Calculated properties

According to DFT-PBEsol, neutral vanadium on the gold site in V2NiAu (space group P4/mmm) (32-atom supercell, elemental reference states) has an E_form of 0.48 eV.

At the HSE06+D3(BJ) level, a neutral chlorine-site vacancy (VCl) (site 1 of 2) in RuCl2Br (space group Cc) (32-atom supercell, elemental reference states) (remark: doubtful: it includes the strain energy of another functional's geometry) shows an E_form of 2.27 eV.

According to BEEF-vdW, a neutral copper interstitial defect (Cu_{i}) in LaCrF6 (space group Fm-3m) (32-atom supercell, elemental reference states) (remark: doubtful: it includes the strain energy of another functional's geometry) has an E_form of 3.25 eV.

According to SevenNet-l3i5 (machine-learned potential), a neutral Sb interstitial in In3Al3P4Sb2 (space group P1) (48-atom cell, from the pure elements) has an E_form of 2.26 eV.

According to DFT-PBEsol, a neutral Ti-on-Cr antisite in Ti2CrRh (space group P4/mmm) (32-atom cell, from the pure elements) has an E_form of 0.29 eV.

According to r2SCAN+D3(BJ), a neutral Ag vacancy in KAgC2 (space group P4/mmm) (32-atom cell, from the pure elements) has an E_form of 3.22 eV.

At the MACE-MPA-0 (machine-learned potential) level, neutral cobalt on the chromium site (CoCr) in CrCo3 (space group P63/mmc) (24-atom cell, Co-rich growth conditions) shows an E_form of 0.30 eV.

According to optB88-vdW, a neutral silver-site vacancy (VAg) in HfPd2Ag (space group P4/mmm) (32-atom supercell, elemental reference states) (remark: doubtful: it includes the strain energy of another functional's geometry) has an E_form of 0.84 eV.

According to DFT-r2SCAN, a neutral silicon-site vacancy (VSi) (site 4 of 7) in Sn2Ge3Si7 (space group Pm) (24-atom supercell, elemental reference states) has an E_form of 2.53 eV.

According to DFT-r2SCAN, neutral tungsten on the molybdenum site (WMo) (next to 8 Mo) in ordered W0.25Mo0.75 (space group P4/mmm) (32-atom cell, Mo-rich growth conditions) has an E_form of -0.01 eV.

According to DFT-PBEsol, a neutral Pb vacancy (site 1 of 3) in Pb5S4Te (space group Immm) (30-atom cell, from the pure elements) has an E_form of 1.84 eV.

According to PET-OMat-S (machine-learned potential), a neutral silicon-site vacancy (VSi) (site 2 of 5) in Si4C (space group C2) (40-atom cell, Si-rich growth conditions) has an E_form of 2.72 eV.

At the AM05 level, a neutral aluminum-site vacancy (VAl) (site 2 of 4) in ordered Ga0.125Al0.875N (space group Fmm2) (48-atom supercell, elemental reference states) (remark: doubtful: it includes the strain energy of another functional's geometry) shows an E_form of 8.11 eV.

According to optPBE-vdW, neutral rhodium on the cobalt site (RhCo) in Ti4RhCo (space group P4/mmm) (24-atom supercell, elemental reference states) has an E_form of -0.90 eV.

At the DFT (LDA) level, a neutral copper interstitial defect (Cu_{i}) in InGa6Sb7 (space group R3m) (42-atom supercell, elemental reference states) (remark: doubtful: it includes the strain energy of another functional's geometry) shows an E_form of 1.23 eV.

At the DFT-r2SCAN level, a neutral arsenic-site vacancy (VAs) (site 2 of 2) in La8As4PSe3 (space group R-3m) (32-atom supercell, elemental reference states) shows an E_form of 4.57 eV.

According to DFT-HSE06, a neutral Cd vacancy in CdZn2STe2 (space group P3m1) (24-atom cell, from the pure elements) (remark: doubtful: it includes the strain energy of another functional's geometry) has an E_form of 3.94 eV.

At the DFT-PBEsol level, a neutral Ru-on-Fe antisite in La2RuFeSi4 (space group Amm2) (32-atom cell, from the pure elements) shows an E_form of -0.64 eV.

According to optB88-vdW, a neutral indium interstitial (In_{i}) in Pt8In2P (space group P4/mmm) (33-atom supercell, elemental reference states) (remark: doubtful: it includes the strain energy of another functional's geometry) has an E_form of 3.55 eV.

According to DFT-r2SCAN, a neutral tungsten-site vacancy (VW) in LiFeW2O8 (space group C2/c) (48-atom supercell, elemental reference states) (remark: not the ground state) has an E_form of 14.45 eV.

According to OFR2, a neutral strontium-site vacancy (VSr) (next to 4 Ba, 6 Ca and 2 Sr) in Ba3Sr3Ca8 (space group P-1) (28-atom supercell, elemental reference states) (remark: doubtful: it includes the strain energy of another functional's geometry) has an E_form of 0.87 eV.

According to DFT-r2SCAN, neutral nickel on the palladium site (NiPd) (next to 4 Au, 4 In and 3 Pd) in PdNiAuIn2 (space group P3m1) (30-atom supercell, elemental reference states) has an E_form of 0.65 eV.

According to DFT-PBEsol, neutral antimony on the indium site (SbIn) in InAu2Sb (space group P-6m2) (32-atom supercell, elemental reference states) (remark: doubtful) has an E_form of 0.61 eV.

According to MACE-MPA-0 (machine-learned potential), a neutral Ge vacancy (site 3 of 3) in Ge3Si2 (space group C2/c) (50-atom cell, Ge-rich) has an E_form of 2.28 eV.